Compound, Symmetry, System, Method, Remark, Result
isolated neutral Ni–Os diatomic system, -, "zero of energy at infinitely separated atoms, lowest electronic state obtained", scalar-relativistic LDA, "not checked against measurements; lacks spin-orbit coupling, which matters here", interatomic potential at 1 Å 137.5 eV; interatomic potential at 1.1 Å 80.55 eV; interatomic potential at 1.2 Å 46.57 eV; interatomic potential at 1.3 Å 26.14 eV; interatomic potential at 1.4 Å 13.83 eV; interatomic potential at 1.5 Å 6.385 eV
copper dialuminide (CuAl2), "I4/mcm, no. 140", "C_i, θ phase, 96-atom host supercell", r²SCAN, not checked against measurements, "site preference energy (by which it's more stable than C off-centre on a vacant Al site, in the Al-rich limit) 1.33 eV; site preference energy (by which it's more stable than C off-centre on a vacant Cu site, in the Al-rich limit) 1.42 eV"
"Sc-substituted AlN in the layered hexagonal phase, kept flat, with Sc at 12.5% cation-site occupancy", -, "cell and ions relaxed to zero stress, single Al42Sc6N48 SQS cell", r2SCAN+rVV10, -, volume/cation 20.26 Å³; c-to-a ratio 1.251
amorphous InGaZnO_x (In/Ga/Zn molar ratio 1/3/6), -, "O atom (bonded to 1 Ga and 2 Zn; 3.55 Å from the defect) at an O vacancy (charge +2; the missing O was bonded to 1 Ga and 2 Zn; nearest metals Ga at 1.8 Å, Zn at 2.6 Å, Zn at 3.0 Å, Zn at 3.3 Å and Zn at 3.5 Å)", HSE06 on r2SCAN geometries, such values missed their lab check; a learned potential made the glass; includes a lasting rearrangement of the glass, ¹⁷O QCC (C_Q) 4.94 MHz
"Cu2O(100) surface bearing 5.6 bridging OH groups per nm², representing the native oxide of copper", -, "reaction pyridine → C5H4N* + H* (by C-H scission), supercell area of 1.43 nm²", optB88-vdW//r2SCAN+rVV10, r2SCAN+rVV10 missed its lab check on barriers, activation energy from the adsorbed state 1.69 eV; ΔE‡ relative to the separated reactants 0.92 eV
the gas-phase reaction TaCl(OH)4 → TaCl(OH)3 + OH, -, -, a collision-limit estimate on PBE0-D3(BJ), not checked against measurements, log10 of the upper limit to the high-pressure-limit rate constant (s⁻¹) at 200 °C -30.5; log10 of the upper limit to the high-pressure-limit rate constant (s⁻¹) at 300 °C -21.8; log10 of the upper limit to the high-pressure-limit rate constant (s⁻¹) at 400 °C -15.7
solid-phase Mn(CO)5I, -, "molecular crystal, space group Cmcm, 2 formula units per primitive cell", PBE0-D4//rev-vdW-DF2, the same calculation in rev-vdW-DF2 missed its lab check on differences between like compounds, magnitude of the static lattice energy (vibrations neglected) 82.8 kJ mol⁻¹; enthalpy change on sublimation at 298 K 78.1 kJ mol⁻¹; ΔE_disp (D4 part of the static sublimation energy) 83.6 kJ mol⁻¹
adsorbed Ta(NH3)Br4 on ε-TaN(10-11) (N termination), -, -, rev-vdW-DF2, "some starts fell apart, so it may be short-lived", "d_min(Ta–N), adsorbate Ta to surface N 2.05 Å; shortest bond from adsorbate Ta to surface Ta 2.81 Å; d_min(Br–Ta), adsorbate Br to surface Ta 2.61 Å; maximum Ta-Br bond length within the adsorbate 2.93 Å; intra-adsorbate Ta–N bond length 2.27 Å; maximum N-H bond length within the adsorbate 1.04 Å"
step Al(CH3)* + H* ⟶ CH4* + Al* on the mixed Al/Sc-terminated Al3Sc(111) slab, -, -, RPBE//rev-vdW-DF2, -, Ea relative to separately adsorbed reactants 2.08 eV
amorphous In-Zn-O with In:Zn = 1:1, -, "In atom (bonded to 5 O; 3.89 Å from the defect) at interstitial H (charge -1; as a hydroxyl; nearest metals In at 2.6 Å, In at 2.7 Å, In at 2.7 Å, Zn at 2.9 Å and Zn at 3.1 Å)", r²SCAN, "not checked against measurements; a learned potential made the glass; metals trap two of the electrons, and in HSE06 such forms are almost never as stable as charge +1; includes a lasting rearrangement of the glass; without the cell's charged background, about 0.2 eV higher per unit of positive charge; with the core hole its sign may differ", initial-state In 1s binding energy relative to the average for indium in the defect-free film 0.21 eV; initial-state In 1s core-level binding energy shift relative to the same atom in the defect-free structure 0.39 eV
the reaction NO* → N* + O* on Ru(10-11), -, -, r2SCAN+rVV10//rev-vdW-DF2, not checked against measurements, energy of reaction with all species adsorbed separately -2.35 eV
low quartz (silicon dioxide), -, "Mg_Si–Sn_Si center, charge -2, atom: Sn with 4 O at 1.87 to 1.96 Å, part of the defect", PBEsol ΔSCF on r2SCAN geometries, "such values missed their lab check, which had only other elements", Sn 3d binding energy minus that of tin substituting for silicon in charge state 0 -2.34 eV